Computed values

formula  space group  functional  valence-band separation Ev1 − Ev2 [eV]
LiRhP2O7  P21  DFT-r2SCAN  0.00
tetragonal Sr₂NaSbO  No. 123  r²SCAN+rVV10  0.25
Cs2PbCl2F2  I4/mmm  r²SCAN+rVV10  1.37
CsAgCl2  Cmcm  r²SCAN+rVV10  0.00
CsNdP4O12  P21  DFT-r2SCAN  0.00
triclinic C₉H₈N₂O₆  No. 2  r²SCAN+rVV10  0.12
triclinic C₁₅H₁₇BrO₃S  No. 2  r²SCAN+rVV10  0.18
LaIO5  C2/c  DFT-r2SCAN  0.04
monoclinic Ag₃Co(NH₃)₂(CN)₆  No. 15  r²SCAN+rVV10  0.00
orthorhombic InScBa₂Se₅  No. 36  r²SCAN+rVV10  0.03
Y2SiBr2  P-3m1  r²SCAN+rVV10  0.00
orthorhombic PaRb₃Se₄  No. 65  r²SCAN+rVV10  0.31